Computed values

r²SCAN predicts that Sr2W2N5 (C2/m, No. 12) has a Pugh's ratio B/G of 2.16, a longitudinal elastic wave velocity (vl) of 5.04 km s⁻¹, a transverse elastic wave velocity vt of 2.70 km s⁻¹, an average speed of sound of 3.01 km s⁻¹, a Debye temperature (ΘD) of 359 K and a κ_min of 0.93 W/mK. r²SCAN gives Mg2Pd4Ga3 (C2/m, No. 12) a K0 of 105 GPa. HSE06 predicts that Ba2Pd6AuBi (R-3, No. 148) has a calculated band gap Eg of 0.00 eV. r²SCAN gives Sc2HfZn8 (C2/m, No. 12) an abs. cross section per particle volume (small sphere in water, 400–700 nm) of 16 μm²/μm³ and an abs. cross section per particle volume (small sphere in water, 700–1350 nm) of 5.3 μm²/μm³. r²SCAN+U shifted to the HSE06 gap predicts that CaCrP2O7 (P2_1/c, No. 14) has a refractive index n for 589 nm light polarised normal to (001) of 1.65, a refractive index for 589 nm light polarised parallel to the a-axis of 1.67 and a refractive index nb at 589 nm of 1.67. r²SCAN gives Sc3CBi (Cmcm, No. 63) a 6p orbital population per Bi atom (occupied states) of 3.9 and a DOS-weighted average of E − EF over occupied Bi 6p states of -3.27 eV. r²SCAN+rVV10 predicts that K3PbS3 (C2/m, No. 12) has a mean atoms-in-molecules (AIM) basin volume for K of 23.2 Å^3, a mean atoms-in-molecules (AIM) basin volume for Pb of 25.1 Å^3 and a mean atoms-in-molecules (AIM) basin volume for S of 40.8 Å^3. r²SCAN+U predicts that Sr2Pb2GdCu3O8 (P4/mmm, No. 123) has a magnetic moment of 0.00 Bohr magnetons per atom.